Simulation summary

Nb_4/Gr, minimum-energy piled-up or vertical arrangement by r2SCAN+rVV10 → d_min(Nb-Nb) in the cluster 2.54 Å, shortest distance to a surface C atom 2.40 Å, Σq_Bader over the cluster atoms 1.42 e, net spin magnetisation of the cluster by Hirshfeld partitioning 1.1 Bohr magnetons, cluster–support adhesion energy, E_adh (gas-phase cluster fixed in the adsorbed geometry as reference, positive for binding) 3.05 eV
Br-adsorbed Si(111) (θ = 11.7 Br/nm², clean starting surface: 2×2 with adatoms and rest atoms), reaction HBr(g) → Br(surface) + 1/2 H2(g), cell area 1.53 nm² by HSE06//r2SCAN+rVV10 (remark: r2SCAN+rVV10 missed its lab check on metals; a rebuilt layer, which a real surface needn't reach; this coverage is unstable against its neighbours, or a lower structure was missed) → mean differential reaction energy over the range from zero to this coverage -1.03 eV
theta-Al2O3, magnesium at the aluminum position, charge +1, spin 1, on the Al site with 6 O at a mean 1.93 Å, about Cs symmetry, nucleus: O with 2 Al at 1.83 to 1.97 Å and 1 Mg at 2.11 Å, with the most spin, mean of 2 alike by r2SCAN on HSE06 geometries (remark: in a test radical the isotropic part was over 25% off the all-electron value) → isotropic part of the ¹⁷O hyperfine tensor -38.1 MHz, anisotropic ¹⁷O hyperfine coupling constant b (A∥ = a + 2b) -47.6 MHz
clean α-quartz SiO2(0001), reconstructed with Si–O–Si bridges, Hf atom (in C9H24HfN3; bonded to 3 N, and to O of the surface) of the adsorbed product of the step Hf(NEtMe)4 → Hf(NEtMe)3* + NEtMe*, at a coverage of 0.70/nm² by PBEsol ΔSCF on r2SCAN+rVV10 geometries (remark: its lab check passed, but had no case like this; its calibration, in a metal, may not carry over; the product may have lower forms; less sure for a transition metal in a compound) → binding energy Eb of the hafnium 4f7/2 level with respect to the vacuum level of the surface without adsorbates (calibrated to one measured line) 20.37 eV
a-CaMgSi2O6, reaction Ca-O + H2 → Ca-H + H-O of one molecule with one Ca-O bond, at one 2.45 Å bond picked for a low product, with the attacked Ca bonded to 5 O, and the leaving O to 1 Si, 1 Mg and 1 Ca at angles of 98° and 137° to the bond by transition-state theory on r2SCAN+rVV10 (remark: not checked against measurements; a learned potential made the glass; other bonds change too; the search is unsure in glasses with a metal; includes the molecule's move from another atom, where it may react more easily; no tunnelling or back reaction) → log₁₀ k (k in s⁻¹, from the reactant complex, 400 °C) 4.9, log₁₀ k (k in s⁻¹, from the reactant complex, 900 °C) 7.9
TS of the protolysis PtCl2(CO)2(g) + CH3CH2OH(g) → Pt(CH3CH2O)Cl(CO)2(g) + HCl(g), on the S = 0 spin surface by ωB97X-D3(BJ) → forming H–Cl bond length 2.02 Å, MBO of the forming H–Cl bond 0.18
zinc-blende InP, interstitial indium, lowest formation energy configuration for each q by hybrid DFT (HSE06) → Ω_rel for q = +2 with EF at the valence-band maximum 31.8 Å3, relaxation volume in charge state +2 with the Fermi level at the conduction band minimum 60.2 Å3, linear strain dependence of the formation energy under in-plane biaxial tension on (001), defect charge +2, Fermi level pinned at the valence band edge -128 meV/%, formation energy change per unit tensile strain under [110] uniaxial stress, q = +2, EF at the valence band maximum -63 meV/%
amorphous In-Ga-Zn-O (In:Ga:Zn = 10:1:1), In atom (bonded to 5 O at 1.97 to 2.37 Å), no defects, quench #5 by DFT (r2SCAN) (remark: such values missed their lab check, which had only other elements; a learned potential made the glass) → nuclear quadrupole interaction constant C_Q(¹¹⁵In) -374 MHz, η (EFG) 0.46
OH⁻-induced splitting of SiF3-N(CH3)SiH3 (SiCN model cluster) at its Si–N bond under aqueous conditions, 1 M etchant, 3 more waters treated explicitly, associative channel, distinct from the lowest-lying path found by ωB97M-V/C-PCM//B3LYP-D4 (remark: this method missed its lab check; ωB97M-V's Si-N barriers are far below those from measured etch rates) → effective activation Gibbs energy at 25 °C (maximum rise above the lowest preceding minimum, reactants included) 49.2 kJ mol⁻¹
clean Ru(0001) surface, band of the rock of CH3 bonded to N (the highest in wavenumber of 3 such; one mode per cell) at the reacting site after the step SiMe3* → SiMe2* + Me* (earlier: SiMe3(NMe2) dissociates at its bond to NMe2), simulation cell of 1.0 nm² by DFT (PBEsol) (remark: not checked against measurements; the product may have lower forms) → IR intensity per cell with the field normal to the surface 2.3 km/mol
step 1,3-cyclohexadiene* → cyclo[CH2CHCHCHCHCH]* + H* on Mo(110) bearing a precoverage of 5.3 Br atoms per nm², 1.12 nm² cell, chd: 1,3-cyclohexadiene by optB88-vdW//rev-vdW-DF2 (remark: the same calculation in rev-vdW-DF2 missed its lab check on clean surfaces' barriers; the layer rearranges into a higher form than its reference, and a lower one may exist; any barrier to entering the layer is left out) → apparent activation energy relative to the gas-phase reactant -0.97 eV
gaseous GaBr3(thf), name: tribromo(tetrahydrofuran)gallium by G0W0@ωB97X-D3(BJ)//ωB97X-D3(BJ) → negative of the energy of occupied level 1 relative to vacuum, counted from the highest, degenerate levels grouped 10.1 eV